Computed values

compound, case, theory, remark, C_Q(²H) [MHz], quadrupolar asymmetry parameter ηQ
amorphous indium-gallium oxide (1:5 In:Ga), "H atom (neighbours Ga at 1.54 Å (which has 3 O), In at 2.43 Å (3 O); nearest O at 2.62 and 2.68 Å) at an O vacancy holding one H (charge -1; as H on metal; the missing O was bonded to 1 In and 2 Ga; nearest metals In at 1.8 Å, Ga at 2.0 Å, Ga at 2.2 Å, Ga at 3.3 Å and Ga at 3.5 Å)", r2SCAN, "such values missed their lab check, which had only other elements; a learned potential made the glass; metals trap two of the electrons, and in HSE06 such forms are almost never as stable as charge +1", 0.081, 0.12
amorphous indium-zinc oxide (5:1 In:Zn), "H atom (neighbours In at 1.85 Å (which has 3 O); nearest O at 2.65 and 2.69 Å) at an O vacancy holding two H (charge 0; as two H on metals; the missing O was bonded to 3 In; nearest metals In at 1.8 Å, In at 2.3 Å, In at 2.4 Å, In at 3.1 Å and In at 3.3 Å)", HSE06 on r²SCAN geometries, "such values missed their lab check, which had only other elements; a learned potential made the glass", 0.039, 0.28
amorphous indium-gallium oxide (1:1 In:Ga), "H atom (of a hydroxyl; nearest O at 0.975 and 2.02 Å; its O has Ga at 2.10 Å (which has 5 O), In at 2.19 Å (6 O), In at 2.28 Å (6 O)) at interstitial H (charge +1; as a hydroxyl; nearest metals In at 2.5 Å, Ga at 2.7 Å, In at 2.7 Å, In at 2.8 Å and Ga at 2.9 Å)", HSE06 on r²SCAN geometries, "such values missed their lab check, which had only other elements; a learned potential made the glass", 0.265, 0.01
amorphous Ga-Zn oxide (Ga:Zn = 2:1), "H atom (neighbours Zn at 1.73 Å (which has 3 O), Ga at 1.76 Å (4 O); nearest O at 2.48 and 2.51 Å) at an O vacancy with one H 2.8 Å away (charge -1; as H on metal; the missing O was bonded to 2 Ga and 1 Zn; the metals nearest to the vacant site are Ga at 1.5 Å, Ga at 1.5 Å, Zn at 2.6 Å, Ga at 3.5 Å and Zn at 3.5 Å)", LAK on r²SCAN geometries, "such values missed their lab check, which had only other elements; a learned potential made the glass; metals trap two of the electrons", -0.036, 0.81
amorphous In-Zn oxide (In:Zn = 2:1), "H atom (of a hydroxyl; nearest O at 0.983 and 1.99 Å; its O has Zn at 1.99 Å (which has 4 O), In at 2.30 Å (6 O), In at 2.46 Å (6 O)) at interstitial H (charge +1; as a hydroxyl; nearest metals Zn at 2.4 Å, Zn at 2.6 Å, In at 2.7 Å, In at 2.9 Å and In at 2.9 Å)", LAK on r²SCAN geometries, "such values missed their lab check, which had only other elements; a learned potential made the glass", 0.241, 0.04
non-crystalline In–Ga–Zn oxide with [In]:[Ga]:[Zn] = 5:1:3, "H atom (of a hydroxyl; nearest O at 1.042 and 1.46 Å; its O has In at 2.12 Å (which has 5 O), In at 2.25 Å (6 O), In at 2.44 Å (6 O)) at interstitial H (charge +1; as a hydroxyl; nearest metals In at 2.6 Å, In at 2.6 Å, In at 2.7 Å, In at 2.7 Å and In at 2.8 Å)", LAK on r²SCAN geometries, "such values missed their lab check, which had only other elements; a learned potential made the glass", 0.106, 0.12
non-crystalline In–Ga–Zn oxide with [In]:[Ga]:[Zn] = 1:2:1, "H atom (neighbours Ga at 1.70 Å (which has 4 O), In at 1.86 Å (5 O); nearest O at 2.41 and 2.48 Å; H at 1.90 Å) at an O vacancy holding two H (charge 0; as two H on metals; the missing O was bonded to 2 In, 1 Ga and 1 Zn; nearest metals Zn at 2.1 Å, In at 2.2 Å, Ga at 2.3 Å, In at 2.4 Å and In at 3.3 Å)", r2SCAN, "such values missed their lab check, which had only other elements; a learned potential made the glass", 0.059, 0.53